{"formula": "V2ZnN(11-20) surface", "sg": "R-3m", "case": "8.6 Å film", "xc": "SG4", "remark": "doubtful: it includes the strain energy of another functional's geometry", "surface energy [J/m²]": 2.57}
{"formula": "ScCoSn4", "sg": "Fmmm", "case": "Fe incorporated on the Co sublattice, 1 in 4", "xc": "HSE06", "spin polarisation near the Fermi level [%]": 18.23, "net spin moment of the cell [μB]": 7.048, "largest spin moment on one atom [μB]": 2.855}
{"formula": "Y2C2Se", "sg": "P-1", "case": "Zr incorporated on the Y sublattice, 1 in 12", "xc": "PBEsol", "density of states within about 0.4 eV of the Fermi level [states/eV per atom]": 0.303}
{"formula": "Ag2Cr2SiS6(010) surface", "sg": "C2/m", "case": "15.4 Å film", "xc": "PBEsol", "remark": "not the ground state", "largest spin moment on one atom [μB]": 2.695}
{"formula": "Zr3NbN3", "sg": "Cmcm", "xc": "PBEsol", "elastic Debye temperature [K]": 544.4}
{"formula": "BaLa2Se3", "sg": "P-3m1", "case": "Cl incorporated on the Se sublattice (next to 3 Ba and 3 La), 1 in 12", "xc": "r2SCAN", "lattice constant a [Å]": 4.397, "lattice constant c [Å]": 10.94, "mean distance from the doped site to its 6 nearest neighbours [Å]": 3.224, "change in volume per atom [%]": -0.711}
{"formula": "TlCuF3", "sg": "I4/mcm", "case": "neutral F vacancy (2-fold site), 30-atom cell", "xc": "r2SCAN", "mean outward shift of the defect site's first shell of neighbours [Å]": 0.038, "largest shift of a host atom [Å]": 0.109}
{"formula": "RhPdZnGa", "sg": "P4mm", "xc": "PBEsol", "elastic constant C13 [GPa]": 165.0, "elastic constant C33 [GPa]": 228.2, "elastic constant C44 [GPa]": 88.06, "Poisson's ratio (Hill average)": 0.370}
{"formula": "1T-HfTe2", "sg": "P-3m1", "case": "sheet, 2 layers", "xc": "LDA", "remark": "doubtful", "work function [eV]": 5.03}
{"formula": "CdZn2STeSe", "sg": "Cm", "xc": "PET-MAD-S 1.6 (machine-learned potential)", "bulk modulus [GPa]": 54}
{"formula": "CaPd2InGa", "case": "(100) film, about 9 Å thick (on the ordered crystal's own axes), with Al for the outermost Ga", "xc": "HSE12", "calculated band gap [eV]": 0.00}
{"formula": "CdI2-type hafnium(IV) sulfide", "case": "sheet, 2 layers", "xc": "PET-OMAD-S+D3(BJ) (machine-learned potential)", "cleavage energy [J/m²]": 0.69}
{"formula": "R-phase bismuth iron oxide", "case": "Y incorporated on the Bi sublattice, 1 in 8", "xc": "B3LYP", "calculated widest gap near the Fermi level [eV]": 3.504, "calculated gap between filled and empty levels [eV]": 3.504, "net spin moment of the cell [μB]": 0.000, "largest spin moment on one atom [μB]": 4.020}
{"formula": "bismuth orthosilicate", "sg": "I-43d", "case": "Ag incorporated on the Si sublattice, 1 in 6", "xc": "r2SCAN", "net spin moment of the cell [μB]": 1, "largest spin moment on one atom [μB]": 0.080}
{"formula": "MoIr", "case": "(110) film, about 10 Å thick ({100} on the underlying cubic axes)", "xc": "vdW-DF3-opt2", "work function [eV]": 4.92}
{"formula": "heazlewoodite (nickel subsulphide)", "xc": "PBEsol", "density of states within about 0.2 eV of the Fermi level [states/eV per atom]": 0.385}